Computed values

crystal; space group; functional; remark; enthalpy of formation [eV/atom]; expt.
trigonal SnMoS4; P3m1, no. 156; PET-OMAD-S (machine-learned potential); doubtful: it includes the strain energy of another functional's geometry; -0.45; -
cubic zirconium nitride; -; DFT (LDA); -; -2.19; formation enthalpy -87 kcal/mol (298 K)
monoclinic YAlSc8Ga2N12; C2/m, no. 12; DFT (PBEsol); -; -1.60; -
rutile tungsten dioxide; P42/mnm, no. 136; DFT (LDA); doubtful: it includes the strain energy of another functional's geometry; -2.30; WO2 (P21/c): formation enthalpy -134 kcal/mol
GdNd2Co3Al; Cmcm; PBE+U; -; -0.22; -
Ta2PtNiSi2; P21/m; revPBE; doubtful: it includes the strain energy of another functional's geometry; -0.66; -
rhombohedral Co3SeSn2O; R3m, no. 160; RPBE; doubtful: it includes the strain energy of another functional's geometry; -0.20; -
Ni2CuSn; F-43m; DFT (PBEsol); -; -0.09; -